| formula | symmetry | case | theory | result |
|---|---|---|---|---|
| tetragonal AgAl2CuSe4 | I-4 | superlattice with a 1 + 1 repeat | PET-MAD-S 1.6 (machine-learned potential) | volume per atom 23.1 Å3/atom |
| rhombohedral CHfNNb | R3m | superlattice with a 2 + 2 repeat | WC | DOS near EF (about ±0.4 eV) 0.322 states/eV per atom |
| orthorhombic CCr2N3Ti2 | Cmm2 | superlattice with a 2 + 2 repeat | DFT (PBEsol) | formation energy per atom -1.05 eV/atom |
| monoclinic AlAsInP | Pm | - | DFT (PBE) | density ρ 4.127 g/cc; avg. NN distance rNN 2.464 angstrom; length of lattice vector a 7.150 angstrom; unit-cell edge length b 4.129 angstrom; unit cell dimension c 7.157 angstrom; interaxial angle β in the conventional cell 109.4 degrees |